Task: estimate the r2SCAN+rVV10 result for the (100) surface of Ru2TiSi (Fm-3m).
Answer: surface formation energy 3.45 J m-2

Q: What does DFT (PBEsol) give for cation-initiated AlIn3As2Sb2 on InAs under −1% strain?
A: The barrier layer strain (absolute value) is 2.90 %.

Q: What does DFT (r2SCAN) give for TbCo2P2 (I4/mmm) (remark: 4f moments left out; the magnetic order is undecided)?
A: The largest local moment is 0.86 Bohr magnetons, the magnetisation μ0M is 0.00 T, the abs((N_↑ − N_↓)/(N_↑ + N_↓)) at EF is 0.0 % and the magnetic energy difference ΔE = E_other − EFM (lowest-energy other order) is -2 meV per magnetic atom.

Task: estimate the DFT (PBE) result for the H3CO–Si–Si–H surface dimer.
Answer: strain plus steric repulsion energy 0.10 eV per dimer and ionization potential (IP) 4.00 eV